crystal  method  shortest molybdenum-molybdenum bond from adsorbate to surface [angstrom]  minimum adsorbate–surface N–Mo distance [angstrom]  C–C bond length in the adsorbate [angstrom]  length of the longest Mo-N bond within the adsorbed species [angstrom]  length of the longest C-N bond within the adsorbed species [angstrom]
Mo((CH3)3CN)2(N(CH3)2)2 adsorbed on Mo(110)  rev-vdW-DF2  2.67  1.98  1.54  2.19  1.49